First-principles data

compound  case  functional  remark  result
dissociation of adsorbed HCOOH to adsorbed HCO and OH on the Mo(110) surface with CO preadsorbed at a coverage of 10.7 nm⁻²  A = 1.12 nm²  optB88-vdW//rev-vdW-DF2  the same calculation in rev-vdW-DF2 missed its lab check on clean surfaces' barriers; the barrier may be too high, as the path starts above the reactants' lowest state  forward barrier E$_a$,fwd, referenced to the adsorbed reactant 0.81 eV; E$_a$,rev (from separately adsorbed products) 1.62 eV; ΔΔE_TS (covered − clean, each vs. gas phase) 1.64 eV
reaction Ru(C6H6)(tmm)* → Ru(tmm)* + C6H6* on Ru(0001) precovered with 10.1 H per nm²  1.59 nm² cell, tmm: trimethylenemethane  optB88-vdW//rev-vdW-DF2  the same calculation in rev-vdW-DF2 missed its lab check on clean surfaces' barriers; the search may have missed a lower arrangement of the layer; DFT didn't follow the whole path  forward barrier E$_a$,fwd, referenced to the adsorbed reactant 0.98 eV